r²SCAN+D3(BJ) gives Al substituting for Se in β-InSe (P63/mmc) (1 in 16) (remark: doubtful: the moment doesn't fit the electron count, so bands are partly filled on this k-mesh) a calculated gap between filled and empty levels of 0.000 eV.

GAM predicts that In3Ga5N4As4 (P3m1, no. 156) has a calculated gap between filled and empty levels of 0.000 eV.

HSE06 hybrid DFT predicts that Ca7CuPt2O12 (C2) has a calculated gap between filled and empty levels of 3.167 eV and a largest spin moment on one atom of 0.710 μB.

evGW@r²SCAN predicts that P substituting for Mg in rock-salt MgSe (Fm-3m) (1 in 16) has a calculated gap between filled and empty levels of 1.490 eV.

DD-RSH-CAM gives a beryllium dopant on an aluminum site (Be_Al) in Sr2AlNbO6 (Fm-3m, no. 225) (1 in 4) a calculated gap between filled and empty levels of 0.000 eV and a largest spin moment on one atom of 0.083 μB.

vdW-DF-cx predicts that the neutral tin self-interstitial (Sn_i) in MgSn3Zn2O6 (Pmm2, no. 25) (24-atom cell) has a calculated gap between filled and empty levels of 0.144 eV.

DFT (PBEsol) gives Zn substituting for In in In2Ga2PAs3 (Cmm2) (1 in 8) a calculated gap between filled and empty levels of 0.000 eV.

DD-r²SCANH predicts that neutral arsenic on the aluminum site (As_Al) (site 1 of 2) in Ga6Al2P3As5 (Pm, no. 6) (32-atom cell) has a calculated gap between filled and empty levels of 0.358 eV.

r²SCANh gives a silicon dopant on a phosphorus site (Si_P) in TiP2O6F2 (P-3, no. 147) (1 in 6) a calculated gap between filled and empty levels of 0.000 eV.

HSE06 hybrid DFT predicts that an arsenic dopant on an oxygen site (As_O) (site 1 of 2) in hexagonal BaTiO3 (P63/mmc, no. 194) (1 in 18) has a calculated gap between filled and empty levels of 0.000 eV.

HSE06 hybrid DFT predicts that neutral tungsten on the sodium site (W_Na) in KNaWO2F4 (P4/nmm, no. 129) (36-atom cell) has a calculated gap between filled and empty levels of 0.880 eV, a net spin moment of the cell of 1 μB and a largest spin moment on one atom of 0.867 μB.

DFT (PBEsol) gives Sn3Ge4Se2Te5 (Cm) a calculated gap between filled and empty levels of 0.097 eV.

RS-DDH gives Te substituting for B in AgBC4N4 (P-43m) (1 in 4) a calculated gap between filled and empty levels of 3.688 eV, a net spin moment of the cell of 1 μB and a largest spin moment on one atom of 0.221 μB.

HSE06 hybrid DFT predicts that the neutral potassium self-interstitial (K_i) in K2Hg2AsSb (P3m1, no. 156) (24-atom cell) has a calculated gap between filled and empty levels of 0.000 eV.

HSE06 hybrid DFT predicts that an iron dopant on a germanium site (Fe_Ge) in orthorhombic CuGeO3 (1 in 6) (remark: not the ground state) has a calculated gap between filled and empty levels of 0.000 eV.

HSE06 hybrid DFT gives a tungsten dopant on a rhenium site (W_Re) in ReO2F3 (P21/c, no. 14) (1 in 8) a calculated gap between filled and empty levels of 3.261 eV, a net spin moment of the cell of 1 μB and a largest spin moment on one atom of 0.716 μB.

HSE06 hybrid DFT predicts that an iodine dopant on a selenium site (I_Se) (site 1 of 3) in Cd7ZnS5Se3 (P3m1, no. 156) (1 in 9) has a calculated gap between filled and empty levels of 0.000 eV.

TM gives neutral interstitial hydrogen (H_i) in HgPbO3 (R-3, no. 148) (40-atom cell) a calculated gap between filled and empty levels of 0.000 eV.

HSE06 hybrid DFT gives Au substituting for Mg in MgO (Fm-3m) (1 in 16) a calculated gap between filled and empty levels of 2.167 eV, a net spin moment of the cell of 1 μB and a largest spin moment on one atom of 0.541 μB.

HSE06 hybrid DFT predicts that a manganese dopant on an iridium site (Mn_Ir) in NaPbIrH6 (F-43m, no. 216) (1 in 4) has a calculated gap between filled and empty levels of 1.605 eV, a net spin moment of the cell of 2 μB and a largest spin moment on one atom of 2.176 μB.

r2SCAN meta-GGA gives a molybdenum dopant on a magnesium site (Mo_Mg) in akimotoite (MgSiO3) (1 in 8) (remark: doubtful: the run may have ended in a false, metastable or unconverged electronic or spin state) a calculated gap between filled and empty levels of 0.000 eV.

HSE06 hybrid DFT predicts that an arsenic dopant on a sulfur site (As_S) (site 2 of 3) in Pb5SnS3Se3 (P3m1, no. 156) (16.7% As) has a calculated gap between filled and empty levels of 0.000 eV.

r²SCAN+D3(BJ)-ATM gives neutral titanium on the zirconium site (Ti_Zr) in a sheet of ZrTiI4 (36-atom cell) a calculated gap between filled and empty levels of 0.302 eV.

DFT (PBEsol) predicts that a nickel dopant on a palladium site (Ni_Pd) (site 3 of 3) in tetragonal PdS (1 in 16) has a calculated gap between filled and empty levels of 0.000 eV.